We ran transition-state theory on r2SCAN+rVV10 on the reaction O-H* + SnCl4 → O-SnCl3* + HCl (first ligand exchange) on (101) surface of α-cristobalite SiO2 with 4.9 Q³ silanols per nm² (lateral cell size 1.63 nm²) (remark: this method missed its lab check on barriers; the products lie above the transition state) and found that its log10 reaction rate (s⁻¹ per free site, from the gas, 1 Torr, 100 °C) is -2.7, its log10 reaction rate (s⁻¹ per free site, from the gas, 1 Torr, 200 °C) is -2.0, its log10 reaction rate (s⁻¹ per free site, from the gas, 1 Torr, 300 °C) is -1.6, its log10 reaction rate (s⁻¹ per free site, from the gas, 1 Torr, 400 °C) is -1.3, its log10 k for the surface reaction of the adsorbed reactant (k in s⁻¹, 100 °C) is 1.2 and its log10 k for the surface reaction of the adsorbed reactant (k in s⁻¹, 200 °C) is 3.5.
We ran transition-state theory on r2SCAN+rVV10 on the reaction PH3(g) + Cl* → PH2* + HCl(g) (exchange with a surface group; the two bonds swap partners) at a surface Ge atom on Cl-terminated Ge(001)-(2×1) (lateral cell area of 2.56 nm²) (remark: not checked against measurements) and found that its base-10 logarithm of the per-site rate (s⁻¹, per free site) of barrier crossing from the gas at 1 Torr and 300 °C is -0.8, its base-10 logarithm of the per-site rate (s⁻¹, per free site) of barrier crossing from the gas at 1 Torr and 400 °C is -0.3 and its base-10 logarithm of the per-site rate (s⁻¹, per free site) of barrier crossing from the gas at 1 Torr and 500 °C is 0.1.